With SOGGA, we obtain for a neutral Ir vacancy (V_Ir) (next to 5 Al, 4 Cu, 2 Ir and 1 Mo) in Al4Cu3Ir4Mo (C2, no. 5) (relative to the pure elements, supercell of 36 atoms) (remark: doubtful: it includes the strain energy of another functional's geometry) a defect formation enthalpy ΔH_f of 2.6 eV.
Calculations on a neutral P-on-N antisite (site 3 of 3) in InAl3N3P (Pm) (32-atom cell, from the pure elements) with PBEsol yield a defect formation enthalpy ΔH_f of 1.7 eV.
With OFR2, we obtain for a neutral Nb vacancy (V_Nb) (next to 4 C) in AlC2N2Nb3 (P3m1, no. 156) (relative to the pure elements, supercell of 32 atoms) (remark: doubtful: it includes the strain energy of another functional's geometry) a defect formation enthalpy ΔH_f of 3.4 eV.
Calculations on a neutral Ir vacancy (V_Ir) in Al4IrNiRu4 (P4mm, no. 99) (relative to the pure elements, supercell of 40 atoms) with HSE06 (remark: doubtful: it includes the strain energy of another functional's geometry) yield a defect formation enthalpy ΔH_f of 1.7 eV.
With PET-OMat-S (machine-learned potential), we obtain for a neutral Ba self-interstitial (Ba_i) in Ba2Pd9Sr (C2/m, no. 12) (relative to the pure elements, supercell of 36 atoms) a defect formation enthalpy ΔH_f of 2.1 eV.
With r2SCAN+D3(BJ)-ATM, we obtain for a neutral S vacancy (V_S) (next to 1 Ag, 2 In and 1 Mg) in AgInMg2S4 (Cm, no. 8) (relative to the pure elements, supercell of 32 atoms) (remark: doubtful: it includes the strain energy of another functional's geometry) a defect formation enthalpy ΔH_f of 3.0 eV.
Calculations on a neutral Se vacancy (V_Se) (site 3 of 5) in Cd5HgSe5Te (Cm, no. 8) (relative to the pure elements, supercell of 36 atoms) with PBEsol yield a defect formation enthalpy ΔH_f of 2.0 eV.
Calculations on a neutral Ti vacancy (V_Ti) (next to 8 Al and 4 Ti) in AgAl4Ti3 (P2/m, no. 10) (relative to the pure elements, supercell of 32 atoms) with SevenNet-0 (machine-learned potential) yield a defect formation enthalpy ΔH_f of 1.8 eV.
With HSE06, we obtain for a neutral Ni vacancy (V_Ni) (site 1 of 5) in Ge3Ni8Si (Imm2, no. 44) (relative to the pure elements, supercell of 36 atoms) (remark: doubtful: it includes the strain energy of another functional's geometry) a defect formation enthalpy ΔH_f of 0.2 eV.
With PBEsol, we obtain for a neutral La vacancy (V_La) in Ca3La2 (R-3m, no. 166) (Ca-rich limit, 35-atom supercell) a defect formation enthalpy ΔH_f of 1.8 eV.
With PBEsol, we obtain for a neutral Sr vacancy in SrAuO2 (C2/m) (24-atom cell, from the pure elements) a defect formation enthalpy ΔH_f of 7.4 eV.
Calculations on a neutral Ni vacancy (V_Ni) (next to 11 Ni and 1 Si) in Ni8Si (I4/mmm, no. 139) (Ni-rich limit, 27-atom supercell) with r²SCAN yield a defect formation enthalpy ΔH_f of 1.7 eV.
Calculations on a neutral Sn-on-Cd antisite defect (Sn_Cd) in CdO4Sn3 (P2_1/m, no. 11) (relative to the pure elements, supercell of 32 atoms) with HSE06 (remark: doubtful: it includes the strain energy of another functional's geometry) yield a defect formation enthalpy ΔH_f of -1.4 eV.
Calculations on a neutral Sc vacancy (site 1 of 2) in ScAuGa (P-6m2) (36-atom cell, from the pure elements) with HSE06 (remark: doubtful: it includes the strain energy of another functional's geometry) yield a defect formation enthalpy ΔH_f of 2.9 eV.
With vdW-DF-cx, we obtain for a neutral Se-on-Si antisite defect (Se_Si) in KLaSe4Si (P2_1, no. 4) (relative to the pure elements, supercell of 28 atoms) (remark: doubtful: it includes the strain energy of another functional's geometry) a defect formation enthalpy ΔH_f of 3.0 eV.
Calculations on a neutral interstitial H atom (H_i) in CsF6HgSc (P312, no. 149) (relative to the pure elements, supercell of 27 atoms) with MACE-MPA-0 (machine-learned potential) yield a defect formation enthalpy ΔH_f of -0.2 eV.